Simulation summary

Formula  Symmetry  Functional  Remark  Result
BaCa2S3  Immm  BLYP  -  atomic volume 29.1 Å³ per atom
CoPd3Si8  Pm-3m  SevenNet-0 (machine-learned potential)  without LO-TO splitting  ω_max(Γ) 363 cm⁻¹
YH2S2Cl  P2_1/m  DFT (LDA)  doubtful: it includes the strain energy of another functional's geometry  formation energy from the elements -1.33 eV atom⁻¹
K3Bi3TeS2Se3  Cm  DD-r2SCANH  -  theoretical VBM–CBM gap 2.03 eV
SrAgZn2Sn  Imm2  DFT-r2SCAN  -  electron-phonon coupling constant λ 0.631; electronic MFP λe (T = 300 K) 5.651 nm
ordered Mo0.75W0.25O3  P4  DFT-r2SCAN  doubtful: the cell and its end members may not have kept one structure  WO3–MoO3 mixing energy (P4/ncc endmembers as reference) 2.960 meV/atom
RbKLaYO4  P2/m  HSE06+BSE  -  n_BSE(589 nm) 1.997
LaCuAgGe2  I-4m2  r2SCAN+rVV10  -  formation energy from the elements -0.54 eV atom⁻¹
ordered In0.6Al0.4P0.4As0.6  Imm2  DFT-PBEsol  -  minimum optical phonon frequency ω_min at the Γ point (imaginary modes negative) 44.31 cm⁻¹
Ti-Nb-Mo-Zn compound TiNbMoZn  P4mm  DFT-HSE06  -  bulk modulus 160 GPa
ordered NaIn0.5Ga0.5Se2  I-42m  PET-MAD-S 1.6 (machine-learned potential)  -  bulk modulus 34 GPa
ZrSn2S5Se  P3m1  r2SCAN+rVV10  -  atomic volume 23.5 Å³ per atom
SrTlClBr2  P2_1/m  vdW-DF3-opt1  -  harmonic mean of the directional hole effective masses 1.758 mₑ
Hf4Nb4AlIn  Cmmm  DFT-PBEsol  -  atomic volume 19.2 Å³ per atom
Mo-Co compound Mo2Co  I4/mcm  DFT-r2SCAN  -  DOS within ~0.2 eV of EF 1.020 states/eV per atom; directionally averaged bare plasma frequency 4.020 eV; ab-plane unscreened plasma frequency 3.827 eV; c-axis unscreened plasma energy 4.380 eV; bulk resistivity × MFP, directional mean 9.191 10⁻¹⁶ Ω m²; (ρλ)_ab 10.07 10⁻¹⁶ Ω m²
BaLa2Co  R3m  DFT-r2SCAN  -  formation energy from the elements 0.05 eV atom⁻¹